First-principles data

PbSiC2 (P63mc) by PET-OMat-S+D3(BJ) (machine-learned potential) -> lowest Γ-point phonon frequency excluding acoustic modes (imaginary reported as negative) 57.80 cm^-1
hafnium zirconium titanium oxide HfZr2TiO8 (Cmmm) by GGA-PBE -> lowest Γ-point phonon frequency excluding acoustic modes (imaginary reported as negative) 50.39 cm^-1, mean clamped-ion dielectric constant 5.593, isotropically averaged refractive index n(λ → ∞) 2.365
rutile GeO2 (P42/mnm) by GGA-PBE -> lowest Γ-point phonon frequency excluding acoustic modes (imaginary reported as negative) 151.6 cm^-1
silver indium selenide AgInSe2 (I4/mcm) by PET-OMAD-S (machine-learned potential) -> lowest Γ-point phonon frequency excluding acoustic modes (imaginary reported as negative) -61.68 cm^-1
NiBrI, nanosheet, fixed NiClI cell by GGA-PBEsol -> lowest Γ-point phonon frequency excluding acoustic modes (imaginary reported as negative) 88.96 cm^-1
ordered Mg0.5Zn0.5Se (R3m) by GGA-PBEsol -> lowest Γ-point phonon frequency excluding acoustic modes (imaginary reported as negative) 50.75 cm^-1, mean clamped-ion dielectric constant 6.020, isotropically averaged refractive index n(λ → ∞) 2.454
MgAl2 intermetallic (Fd-3m), +1.5% (001) biaxial strain by GGA-PBE -> lowest Γ-point phonon frequency excluding acoustic modes (imaginary reported as negative) 107.7 cm^-1
YPtBi (F-43m) by SevenNet-0 (machine-learned potential) -> lowest Γ-point phonon frequency excluding acoustic modes (imaginary reported as negative) 102.2 cm^-1
Al4PAs2Sb (Cm) by GGA-PBE -> lowest Γ-point phonon frequency excluding acoustic modes (imaginary reported as negative) 63.62 cm^-1
ordered Mg0.75Zn0.25O (P4/mmm) by MACE-MPA-0+D3(BJ) (machine-learned potential) -> lowest Γ-point phonon frequency excluding acoustic modes (imaginary reported as negative) 139.2 cm^-1
lithium manganese fluoride Li2MnF4 (Cmmm) by MACE-MPA-0 (machine-learned potential) -> lowest Γ-point phonon frequency excluding acoustic modes (imaginary reported as negative) 97.33 cm^-1
ordered Ge0.25Si0.75 (P2/m), uniaxial [100] strain of +1%, laterally clamped by GGA-PBE -> lowest Γ-point phonon frequency excluding acoustic modes (imaginary reported as negative) 77.40 cm^-1
sodium copper selenide NaCuSe (P4/nmm) by PET-OMat-S (machine-learned potential) -> lowest Γ-point phonon frequency excluding acoustic modes (imaginary reported as negative) 33.45 cm^-1
ZnAl2 intermetallic (P-3m1), -1% (0001) biaxial strain by PET-OMAD-S (machine-learned potential) -> lowest Γ-point phonon frequency excluding acoustic modes (imaginary reported as negative) 103.3 cm^-1
MnAu2 intermetallic (I4/mmm) by revPBE -> lowest Γ-point phonon frequency excluding acoustic modes (imaginary reported as negative) 100.8 cm^-1
Ga3AlAs2P2 (Cm) by r²SCAN -> lowest Γ-point phonon frequency excluding acoustic modes (imaginary reported as negative) 70.77 cm^-1